With LDA, we obtain for SnMgS2 (I-42d) (remark: doubtful: it includes the strain energy of another functional's geometry) a formation energy of -0.79 eV/atom.